First-principles data

Task: estimate the PET-OMAD-S+D3(BJ) (machine-learned potential) result for ZrMoTeO8 in P3m1.
Answer: Γ-point frequency of the computational cell's topmost phonon branch 987.8 cm^-1